DFT results

According to r2SCAN+D3(BJ), a two-dimensional structure of WReS2Se2 [Cm] (1L) has an average nearest-neighbor distance of 2.426 angstrom, a z_max − z_min of the atomic positions of 3.434 angstrom, a lattice parameter a of 3.198 angstrom and a b-axis lattice constant of 5.628 angstrom.
According to SevenNet-l3i5 (machine-learned potential), a (010) slab of Ca3Pd4Sn2 [C2/m] (slab thickness = 6.8 Å) has an E_surf of 0.7 J/m².
According to r2SCAN+SOC, a (110) slab of Ca2YZn3 [P4/mmm] (slab thickness = 10.1 Å) has a N(E) within ~0.2 eV of EF of 0.670 states/eV per atom.
At the GGA-PBEsol level, the (11-20) surface of TiW6 [R-3] (11.8 Å film) shows a work function Φ of 4.6 eV.
According to optB86b-vdW, Be8HfZr3 [Fmmm] (remark: doubtful: it includes the strain energy of another functional's geometry) has a mixing energy relative to Be2Hf and Be2Zr in the P6/mmm structure of 0.519 meV/atom.
According to SevenNet-l3i5+D3(BJ) (machine-learned potential), an In atom occupying a Zn lattice site (In_Zn) (site 1 of 4) in Cd2Zn4S3Se3 [Pm] (1 of 8 replaced) has a substitution energy E_sub of 0.4 eV.
At the MACE-MPA-0 (machine-learned potential) level, a neutral Gd vacancy defect (Vac_Gd) in GdAlO3 [Imma] (vs. pure elements, 40 atoms/cell) shows an energy of formation of 11.1 eV.
At the GGA-PBEsol level, Ba3La4O9 [R3] shows a computed bandgap energy of 2.9 eV.
At the r²SCAN level, Cd2HgO3 [Imm2] shows a mean atomic volume of 17 Å^3/atom.
At the r²SCAN level, a two-dimensional structure of TaSn3S6Se2 shows a lattice parameter a of 3.634 angstrom, a b-axis lattice constant of 13.03 angstrom and a z_max − z_min of the atomic positions of 3.176 angstrom.
According to HISS, a neutral O vacancy defect (Vac_O) (next to 3 Pd) in a sheet of Pd2GeO6 (27-site supercell) has a computed largest gap near EF of 1.819 eV and a computed gap between the highest occupied and lowest unoccupied levels of 1.819 eV.
According to evGW0@r2SCAN, a (10-10) slab of KRhSe2 [P-3m1] (slab thickness = 9.9 Å) has a computed bandgap energy of 1.5 eV.